First-principles data

Q: What does optB88-vdW//rev-vdW-DF2 give for O(ads) on Mo(111) (remark: the same calculation in rev-vdW-DF2 missed its lab check)?
A: The formation energy (against H2O(g) and H2(g)) is -1.39 eV.

Task: estimate the DFT-r2SCAN result for O_i in amorphous InGaZnO4 (at a site where it rests at charge 0 as a peroxide ion, with O bonded to In at 2.15 Å, Ga at 2.20 Å, In at 2.30 Å, and O bonded to Ga at 1.95 Å, Zn at 2.13 Å, Fermi level at the conduction band minimum, against ½O2) (remark: a learned potential made the glass; not checked against measurements, and a related check on crystals missed; one site in one model).
Answer: formation energy (charge 0) 0.74 eV

Task: estimate the optB88-vdW//rev-vdW-DF2 result for cyclo[C(CH(CH3)2)CH2CH2CH(CH3)CHCH](ads) on Ru(0001) (remark: the same calculation in rev-vdW-DF2 missed its lab check).
Answer: formation energy (against CH4(g) and H2(g)) 5.78 eV